1. gold silver bromide (AuAgBr5) (C2/m, #12): rev-vdW-DF2 near-Fermi-level density of states (DOS, window half-width ≈ 0.2 eV) 0.417 states/eV per atom
2. V4Ni (Fmmm), at 12 GPa: PBEsol near-Fermi-level density of states (DOS, window half-width ≈ 0.2 eV) 1.298 states/eV per atom, G_VRH 63.81 GPa, E_VRH 176.5 GPa, ν_VRH 0.383, longitudinal wave velocity of the polycrystalline aggregate 6.728 km s⁻¹, polycrystalline shear wave velocity 2.927 km s⁻¹
3. NbReSTe3 (P3m1, #156): HISS near-Fermi-level density of states (DOS, window half-width ≈ 0.2 eV) 0.613 states/eV per atom
4. zirconium tantalum germanide (Zr2TaGe6) (C222, #21): r2SCAN+SOC near-Fermi-level density of states (DOS, window half-width ≈ 0.2 eV) 0.287 states/eV per atom